Simulation summary

- tetragonal PtAu2Zn (P4mm, no. 99): PBEsol bulk modulus K 182 GPa
- TaVCrC2 (R3m): r²SCAN bulk modulus K 270 GPa